{"compound": "Cs2Li2TiTe4", "space_group": "C222, No. 21", "method": "r²SCAN", "theoretical band gap [eV]": 1.50}
{"compound": "AuPS2", "space_group": "Pm", "system": "+2% biaxial strain in the (100) plane, other dimensions held", "method": "HSE06+D3", "remark": "without LO-TO splitting", "ω_max(Γ) [cm-1]": 600}
{"compound": "Mn2AlGe", "space_group": "I4mm, No. 107", "method": "r²SCAN", "remark": "doubtful: the average over energy may be far from the value at the Fermi level itself, and can even change the other way", "average DOS within approximately ±0.2 eV of the Fermi level [states/eV per atom]": 0.588}
{"compound": "LaNiAl", "space_group": "P-62m", "method": "vdW-DF-cx", "theoretical band gap [eV]": 0.00, "measured": "LaNiAl (phase not stated): band gap 0 eV (a metal, no gap)"}
{"compound": "Mg2PbSnS4", "space_group": "P2/m", "method": "r²SCAN", "E_form [eV atom⁻¹]": -1.05}
{"compound": "Sn4SSeTe2", "space_group": "R-3m, No. 166", "method": "vdW-DF2", "remark": "without LO-TO splitting", "ω_max(Γ) [cm-1]": 168}
{"compound": "CaPbO3", "space_group": "C2/m, No. 12", "method": "GGA-PBEsol", "softest optical mode frequency at q = 0 (negative if unstable) [cm-1]": 78.03}
{"compound": "Sc2GaN3", "space_group": "P-3m1", "system": "+1% biaxial strain in the (0001) plane, other dimensions held", "method": "GGA-PBEsol", "theoretical band gap [eV]": 0.73}